Calculated properties

Ca2Ni4PtGe3 (P-4m2) / DFT (r2SCAN) / shear modulus: 32.8 GPa / modulus of elasticity in tension: 90.0 GPa / negative ratio of transverse to axial strain: 0.37 / crystal density: 7.46 g/cm3 / K: 115 GPa / AU: 0.58
Co3F4O2 (P-1, #2) / r2SCAN+U / shear modulus: 51.8 GPa / modulus of elasticity in tension: 137 GPa / negative ratio of transverse to axial strain: 0.32 / crystal density: 4.79 g/cm3 / K: 125 GPa / AU: 1.9
K2PbBe2F8 (potassium lead beryllium fluoride) (R-3m, #166) / DFT (r2SCAN) / shear modulus: 22.2 GPa / modulus of elasticity in tension: 58.0 GPa / negative ratio of transverse to axial strain: 0.31 / crystal density: 4.39 g/cm3 / K: 49.6 GPa / AU: 0.24; vs experiment: density = 4.29 g/cm³ (palmierite type, X-ray diffraction)
W-Co-Ni compound W2Co9Ni (P4/mmm, #123) / DFT (r2SCAN) / shear modulus: 129 GPa / modulus of elasticity in tension: 332 GPa / negative ratio of transverse to axial strain: 0.29 / crystal density: 11.9 g/cm3 / K: 258 GPa / AU: 0.83